Simulation summary

At the DD-r2SCAN level, Co_Hf in baddeleyite-type HfO2 (spin magnetic moments of 3 and 2 μB in charge states +2 and +1, respectively, metastable in charge state +2) (remark: the same atoms are lower as another defect; the spin is unsure; the carrier changes its orbital on the way; the host also self-traps holes; from an extrapolated curve; such barriers missed their lab check, and real ones can be far lower) shows a height of the crossing point above the initial-state minimum in the configuration coordinate diagram, hole capture at q = +1 of 0.07 eV and a Marcus barrier for valence-band hole capture by the +1 charge state of 0.08 eV.